According to r2SCAN, IrNb2Si2 (space group P4/mbm) has a unit cell dimension a of 6.106 angstrom, a unit cell dimension c of 4.051 angstrom, a mass density of 9.546 g/cm^3, a mean nearest-neighbour distance of 2.474 angstrom and a shortest nearest-neighbor distance of 2.334 angstrom.
At the HISS level, a (110)-oriented surface of yttrium hexaboride (YB6) (space group Pm-3m) (8.6 Å thick film) shows a WF of 5.37 eV. As measured, YB6 (Pm-3m) has a work function of 2.2 eV (apparent (Richardson) work function, thermionic emission).
At the r2SCAN level, Hf4Zn3MgN8 (space group C2) shows a strong-absorption edge at α = 10 × 10⁴ cm⁻¹ of 3.882 eV, a reflectance (589 nm) of 19.70 %, a n at 589 nm of 2.596, an extinction coefficient k at 589 nm of 0.000, a n at 193 nm of 2.570 and an extinction coefficient k at 193 nm of 1.996.
According to LDA, a neutral copper vacancy (V_Cu) (next to 1 Au, 1 Cu and 6 Sn) in Sn6Cu3Au2Co (space group P3m1) (36-atom supercell) has a N(E) within ~0.4 eV of EF of 0.464 states/eV per atom.
According to SG4, SnCdPb2Se4 (space group R3m) (remark: doubtful: it includes the strain energy of another functional's geometry) has a heat of formation of -0.48 eV/atom.
According to r2SCAN, a neutral aluminum-on-gallium antisite (Al_Ga) (next to 4 N) in Al4Ga2N5As (space group Cm) (24-atom supercell) has a N(E) within ~0.4 eV of EF of 0.030 states/eV per atom.
At the HISS+SOC level, the (010) surface of Pb3SnSe4 (space group C2/m) (6.4 Å film) (remark: doubtful) shows a WF of 4.05 eV.
According to HSE06, Ni2Rh3Hf3B (space group P-62m) has a N(E) within ~0.4 eV of EF of 0.261 states/eV per atom.